Computed values

a (010)-oriented monoclinic ordered InP0.5Sb0.5 surface in No. 11 (11.0 Å thick film) was studied in r2SCAN+D3(BJ), where its density of electronic states g(E) within roughly 0.2 eV on either side of the Fermi level equals 0.379 states/eV per atom. Within r2SCAN+rVV10, a (101)-oriented tetragonal NiPTa4 surface in No. 124 (7.6 Å thick film) is found to have a work function φ of 4.3 eV. a (101)-oriented tetragonal Ir8Pt surface in No. 139 (13.9 Å thick film) was studied in r²SCAN, where its surface energy per unit area equals 3.0 J/m2. Y4As3Te in P63/mmc was studied in GGA-PBEsol, where its density of electronic states g(E) within roughly 0.4 eV on either side of the Fermi level equals 0.244 states/eV per atom. Within r²SCAN, Ga substituting for Pd (site 1 of 4) in Pd20Te7 in R-3 (1 in 20) is found to have a cell length a of 12.05 Å, a c-axis lattice parameter of 11.26 Å, an average distance from the dopant site to its 10 nearest neighbors of 2.758 Å and a relative change in volume per atom of 1.590 %. Mg2In3MnS8 in R-3m was studied in PBEsol+DMFT, where its long-time d-shell moment in the paramagnet (maximum over sites) equals 4.006 μ_B and its largest equal-time local magnetic moment of any d shell equals 4.125 μ_B. Within r²SCAN, a neutral Sn antisite on the Na site (Sn_Na) in trigonal sodium hexafluorostannate in No. 162 (27-site supercell, all Δμ = 0 relative to the elemental phases) is found to have an E_form of 5.3 eV. Within r²SCAN, a (101)-oriented tetragonal AuBaMg surface in No. 129 (7.9 Å thick film) is found to have a surface energy per unit area of 0.7 J/m2. Re substituting for W in WAlO4 in Cmmm (1 in 4) was studied in AM05 (remark: doubtful: the cells may differ in a second way, such as a distortion that only some of them made, so their differences needn't come from the stated change), where its density of electronic states g(E) within roughly 0.4 eV on either side of the Fermi level equals 0.125 states/eV per atom, its degree of spin polarisation around EF equals 17.21 % and its largest on-site spin moment equals 0.588 μ_B. Cd substituting for Ga (site 3 of 4) in InGa2P3 in P3m1 (1 in 12) was studied in PET-MAD-S 1.6 (machine-learned potential), where its substitution energy equals 1.0 eV. Within r²SCAN, a (100)-oriented tetragonal Si2TiZr2 surface in No. 127 (13.6 Å thick film) is found to have a work function φ of 3.4 eV. A (100)-cut slab of Ag5Pt2 (~9 Å thick ({310} of the parent cubic lattice)) was studied in DFT-LDA, where its computed bandgap equals 0.0 eV. Within GGA-PBEsol, the (100) surface of Sc3AuO6 in P-1 (12.7 Å film) is found to have a computed bandgap of 2.0 eV. Within GGA-PBEsol, the (110) surface of ZrPd5In4 in P4/mmm (4.7 Å film) is found to have a density of electronic states g(E) within roughly 0.2 eV on either side of the Fermi level of 0.525 states/eV per atom. Pb4MgSeS4 in I4/m was studied in HSE, where its computed bandgap equals 1.6 eV. Br incorporated on the Se sublattice (Br_Se) (site 2 of 3) in hexagonal CuLa3Se7Si in No. 173 (site fraction 1/14) was studied in mBEEF (remark: doubtful: it includes the strain energy of another functional's geometry), where its substitution energy equals 1.1 eV.